Simulation summary

When the reaction Ru(tmm)(CO)3 → Ru(tmm)(CO)2* + CO (Ru(tmm)(CO)3 = tricarbonyl(trimethylenemethane)ruthenium) at a full inhibitor layer of 2,2,6,6-tetramethyl-3,5-heptanedione (enol) (bound by Hthd + OH* → C11H19O2* + H2O; 1.4 per nm²), less one molecule per cell, on amorphous SiO2 surface bearing 4.1 OH groups per nm² (1.45 nm² cell, gas at 10 Pa) is calculated with transition-state theory on rev-vdW-DF2//r2SCAN+rVV10 (remark: not checked against measurements; from a constrained structure, not a true saddle; one patch of a glass that a learned potential made; the constraint may raise the top; the slab has a lower form; with estimated vibrations), the log10 of the net rate per site in s⁻¹, ignoring competing reactions (150 °C) is -21.3, the log10 of the net rate per site in s⁻¹, ignoring competing reactions (250 °C) is -17.6 and the log10 of the net rate per site in s⁻¹, ignoring competing reactions (350 °C) is -15.0.
When the reaction MoO2Br2 → MoO2Br* + Br* on amorphous HfO2 surface bearing 6.7 OH groups per nm² (1.19 nm² cell, gas at 10 Pa) is calculated with transition-state theory on r2SCAN+rVV10 (remark: this method missed its lab check on sticking probabilities; a lower path may exist; one patch of a glass that a learned potential made; other bonds change too; the product can fall back, so it assumes a further step that takes 1 s; the saddle may be that of another motion; with estimated vibrations), the log10 of the net rate per site in s⁻¹, ignoring competing reactions (150 °C) is -1.7, the log10 of the net rate per site in s⁻¹, ignoring competing reactions (250 °C) is -1.2, the log10 of the net rate per site in s⁻¹, ignoring competing reactions (350 °C) is -1.0 and the log10 of the net rate per site in s⁻¹, ignoring competing reactions (450 °C) is -1.8.
We ran transition-state theory on rev-vdW-DF2//r2SCAN+rVV10 on the reaction [C3H9OSi]* + Hf(NMe2)4 → NMe2* + [C3H9OSi]Hf(NMe2)3* (Hf(NMe2)4 = tetrakis(dimethylamido)hafnium) at a full inhibitor layer of methoxytrimethylsilane (bound by SiMe3(OMe) → SiC4H11O* + ½ H2; 2.5 per nm²) on clean ruthenium (0001) surface (1.57 nm² cell, gas at 10 Pa) (remark: not checked against measurements; from a constrained structure, not a true saddle; the product can fall back, so it assumes a further step that takes 1 s; with estimated vibrations) and found that its log10 of the net rate per site in s⁻¹, ignoring competing reactions (150 °C) is -24.3, its log10 of the net rate per site in s⁻¹, ignoring competing reactions (250 °C) is -23.5 and its log10 of the net rate per site in s⁻¹, ignoring competing reactions (350 °C) is -22.9.
When the reaction [C5HF6O2]* + Mo(CO)6 → [C5HF6O2]Mo(CO)5* + CO at a full inhibitor layer of hexafluoroacetylacetone (enol) (bound by Hhfac + NH2* → C5HO2F6* + NH3; 1.7 per nm²), less one molecule per cell, on amorphous Si3N4 with 4.3×10¹⁴ cm⁻² NH2 and 4.3×10¹⁴ cm⁻² NH (1.16 nm² cell, gas at 10 Pa) is calculated with transition-state theory on r2SCAN+rVV10 (remark: not checked against measurements; its edge-sharing tetrahedra may be unusually reactive; one patch of a glass that a learned potential made; the slab has a lower form; with estimated vibrations), the log10 of the net rate per site in s⁻¹, ignoring competing reactions (150 °C) is -9.6, the log10 of the net rate per site in s⁻¹, ignoring competing reactions (250 °C) is -7.7 and the log10 of the net rate per site in s⁻¹, ignoring competing reactions (350 °C) is -6.4.
We ran transition-state theory on ωB97M-V//r2SCAN+rVV10 on the reaction [CH3O3S]* + MoO2Cl2 → Cl* + [CH3O3S]MoO2Cl at a full inhibitor layer of methanesulfonic acid (bound by MeSO3H + OH* → CH3SO3* + H2O; 3.6 per nm²), less one molecule per cell, on amorphous Al2O3 surface bearing 7.2 OH groups per nm² (1.11 nm² cell, gas at 10 Pa) (remark: not checked against measurements; one patch of a glass that a learned potential made; the slab has a lower form; with estimated vibrations) and found that its log10 of the net rate per site in s⁻¹, ignoring competing reactions (250 °C) is -5.7, its log10 of the net rate per site in s⁻¹, ignoring competing reactions (400 °C) is -4.5 and its log10 of the net rate per site in s⁻¹, ignoring competing reactions (550 °C) is -3.7.
When the reaction [C5H14NSi]* + Mo(MeCp)(CO)2(NO) → MeCp* + [C5H14NSi]Mo(CO)2(NO)* (Mo(MeCp)(CO)2(NO) = dicarbonyl(methylcyclopentadienyl)(nitrosyl)molybdenum) at a full inhibitor layer of (dimethylamino)trimethylsilane (bound by SiMe3(NMe2) → SiC5H14N* + ½ H2; 2.0 per nm²) on clean tungsten (110) surface (1.48 nm² cell, gas at 10 Pa) is calculated with transition-state theory on r2SCAN+rVV10 (remark: not checked against measurements; from a constrained structure, not a true saddle; the final products' energy is unknown; with estimated vibrations), the log10 of the net rate per site in s⁻¹, ignoring competing reactions (150 °C) is -39.1, the log10 of the net rate per site in s⁻¹, ignoring competing reactions (250 °C) is -32.6 and the log10 of the net rate per site in s⁻¹, ignoring competing reactions (350 °C) is -28.2.
We ran transition-state theory on optB88-vdW//r2SCAN+rVV10 on the reaction nPrCOOH → C4H7O2* + H* (by O-H scission, with the H going to the surface's N; nPrCOOH = butanoic acid) on TiN (100), bare (1.16 nm² cell, gas at 10 Pa) (remark: r2SCAN+rVV10 missed its lab check on sticking probabilities; the product can fall back, so it assumes a further step that takes 1 s; the saddle may be that of another motion) and found that its log10 of the net rate per site in s⁻¹, ignoring competing reactions (150 °C) is 4.4, its log10 of the net rate per site in s⁻¹, ignoring competing reactions (250 °C) is 2.8, its log10 of the net rate per site in s⁻¹, ignoring competing reactions (350 °C) is 0.2 and its log10 of the net rate per site in s⁻¹, ignoring competing reactions (450 °C) is -1.8.
We ran transition-state theory on r2SCAN+rVV10 on the reaction Ta(NtBu)(NMe2)3 → Ta(NMe2)3* + NtBu* (Ta(NtBu)(NMe2)3 = (tert-butylimido)tris(dimethylamido)tantalum) on clean molybdenum (110) surface (1.12 nm² cell, gas at 10 Pa) (remark: this method missed its lab check on sticking probabilities; crowded by its periodic images; with estimated vibrations) and found that its log10 of the net rate per site in s⁻¹, ignoring competing reactions (150 °C) is 3.7, its log10 of the net rate per site in s⁻¹, ignoring competing reactions (250 °C) is 4.1, its log10 of the net rate per site in s⁻¹, ignoring competing reactions (350 °C) is 4.0 and its log10 of the net rate per site in s⁻¹, ignoring competing reactions (450 °C) is 4.0.
We ran transition-state theory on rev-vdW-DF2//r2SCAN+rVV10 on the reaction Hf(NMe2)4 → C8H23HfN4* + H* (by C-H scission; Hf(NMe2)4 = tetrakis(dimethylamido)hafnium) at a full inhibitor layer of iodoethane (bound by EtI → C2H5* + I*; 2.7 per nm²) on clean copper (111) surface (1.48 nm² cell, gas at 10 Pa) (remark: not checked against measurements; a product has no bond to the surface, and might desorb; assumes that the H is carried off; the inhibitors move aside, over an unknown barrier; with estimated vibrations) and found that its log10 of the net rate per site in s⁻¹, ignoring competing reactions (150 °C) is -9.6, its log10 of the net rate per site in s⁻¹, ignoring competing reactions (250 °C) is -8.8 and its log10 of the net rate per site in s⁻¹, ignoring competing reactions (350 °C) is -8.3.